compound  case  functional  remark  result
α-cristobalite SiO2(101) with 4.9 NH2 per nm²  band of the symmetric N-H stretch of weakly hydrogen-bonded NH2 bonded to Hf and Si (one mode per cell) at the reacting site after the step N-H* + HfCl4 → N-HfCl3* + HCl, 1.6 nm² cell  GGA-PBEsol  not checked against measurements; one of several forms of this termination; the product may have lower forms; rough, from few k-points  in-plane IR intensity per cell (x + y) 190 km/mol
pristine Si(001)(2×1)  band of the bend of SiH bonded to Ge and two Si (2 modes per cell) at the reacting site after the step SiH3Cl(g) → SiH2Cl* + H* (at the two atoms of one dimer (bare Si and bare Ge)), cell area 2.4 nm²  GGA-PBEsol  not checked against measurements; the product may have lower forms  absolute IR intensity A per cell (E-field perpendicular to the surface) 0.2 km/mol
β-Si3N4(0001) with 6.0 NH2 and 6.0 NH per nm²  band of the bend of CH bonded to two C and Hf (the 4th highest in wavenumber of 5 such; 5 modes per cell) at the reacting site after the step N-H* + Hf(MeCp)2Me(OMe) → N-Hf(MeCp)2(OMe)* + CH4, 1.5 nm² cell  r2SCAN+rVV10  not checked against measurements; the product may have lower forms  absolute IR intensity A per cell (E-field perpendicular to the surface) 44 km/mol